Computed values

Crystal & Space group & Case & Method & Remark & Result \\
\hline
alpha-alumina & R$\bar{3}$c & nitrogen substituting for oxygen, substituted fraction x = 1/24 & GGA-PBEsol & - & net spin magnetization integrated over the cell 0.999 Bohr magnetons; maximum local spin moment 0.506 Bohr magnetons \\
GaAlNAs & P3m1 & neutral Al interstitial, 36-atom cell, from the pure elements & optB88-vdW & doubtful: it includes the strain energy of another functional's geometry & E$_f$ -2.14 eV \\